Simulation summary

When beta-pyrochlore RbOs2O6 is calculated with r²SCAN, the CIELAB lightness L* is 60, the CIELAB a* is 32, the CIELAB b* is 10 and the chroma C* is 33.
When ZrTaSe4 (C2/m) is calculated with r2SCAN+rVV10, the CIELAB lightness L* is 68, the CIELAB a* is 0.00, the CIELAB b* is 16 and the chroma C* is 16.